| crystal | space group | functional | result |
|---|---|---|---|
| RaPa(PO4)2 | C2/c | HSE | highest Pa on-site moment magnitude within atom-centered spheres 0.83 μ_B |
| orthorhombic AuAgCa<sub>4</sub>N | Cmcm | r²SCAN | calculated energy band gap 0.00 eV |
| monoclinic ordered Na<sub>1.5</sub>Li<sub>0.5</sub>ZrSe<sub>3</sub> | C2/m | HSE | calculated minimum direct energy gap 2.16 eV; calculated SOC-corrected band gap 1.80 eV; calculated min. direct gap (incl. SOC) 2.13 eV |
| tetragonal Rh<sub>4</sub>MnLa<sub>2</sub>As<sub>3</sub> | P-4m2 | r²SCAN | ħω_p 1.83 eV; RMS Fermi velocity 2.11 ×10⁵ m/s; figure of merit ρ<sub>0λ</sub> 34.6 ×10⁻¹⁶ Ω m²; lowest plasma frequency ω<sub>p</sub> 1.18 eV; maximum plasma frequency 2.08 eV; resistivity–mean free path product along the best axis 27.1 ×10⁻¹⁶ Ω m² |
| K4Na2BiP | P-6m2 | r2SCAN+rVV10 | energy separation between the two highest valence bands 0.00 eV |
| orthorhombic Sc<sub>3</sub>SbTe<sub>2</sub> | Immm | r2SCAN+rVV10 | mean net atomic charge of Sc from Bader analysis 1.54 e; mean net atomic charge of Sb from Bader analysis -1.76 e; mean net atomic charge of Te from Bader analysis -1.43 e |
| tetragonal ordered Zr<sub>0.5</sub>Ti<sub>0.5</sub>CoIrZn | P-4m2 | r²SCAN | ΔH<sub>f</sub> -0.51 eV atom⁻¹ |
| rhombohedral MoV<sub>2</sub>Ti<sub>4</sub> | R-3m | r²SCAN | electronic density of states at the Fermi level N(E<sub>F</sub>) 0.66 per eV per atom |